Simulation summary

TiCuAgTe3 [C2/m]
functional: r2SCAN+rVV10
Vzz(Ag): 3.20 ×10²¹ V/m²
(Vxx − Vyy)/Vzz at the Ag site: 0.63
Vzz(Cu): 2.61 ×10²¹ V/m²
(Vxx − Vyy)/Vzz at the Cu site: 0.67
Cu NQCC (absolute value): 13.9 MHz
highest NQR transition frequency for Cu: 7.46 MHz

LaScCu2Si2 [P-3m1]
functional: r²SCAN
mean imaginary dielectric constant ε₂ due to interband transitions at wavelengths of 800 to 2500 nm: 22